Simulation summary

amorphous HfO2 with 6.7 OH per nm², reaction C8H11O3Si* + H2O → C8H12O3Si + OH* at a full inhibitor layer of trimethoxy(phenyl)silane (bound by SiPh(OMe)3 + H* → SiC8H11O2* + CH4O; 2.5 per nm²), 1.19 nm² cell, gas at 10 Pa / transition-state theory on rev-vdW-DF2//r²SCAN+rVV10 (remark: r2SCAN+rVV10 missed its lab check on layers' densities and losses; a higher saddle may lie on the way; an unconfirmed saddle; one patch of a glass that a learned potential made; the loss may only thin the layer; with estimated vibrations) / log10 of the net turnover frequency in s⁻¹ at 150 °C, neglecting competing reactions -5.0 / log10 of the net turnover frequency in s⁻¹ at 250 °C, neglecting competing reactions -3.9 / log10 of the net turnover frequency in s⁻¹ at 350 °C, neglecting competing reactions -3.1 / log10 of the net turnover frequency in s⁻¹ at 450 °C, neglecting competing reactions -2.5